Within PBEsol, LaZr<sub>8</sub>(001) surface (space group I4/mmm) (slab thickness = 9.0 Å) is found to have an E<sub>surf</sub> of 1.43 J/m^2.
Within PET-OMat-S (machine-learned potential), Y<sub>2</sub>Ag<sub>2</sub>Sn(100) surface (space group P4/mbm) (slab thickness = 7.6 Å) is found to have an E<sub>surf</sub> of 0.84 J/m^2.